CH3 on Cp-precovered Mo(110) (2.3 Cp/nm²) (in-plane cell area 1.75 nm²) was studied in rev-vdW-DF2, where its nearest surface Mo distance from adsorbate C equals 2.30 Å and its longest C–H bond in the adsorbed species equals 1.13 Å.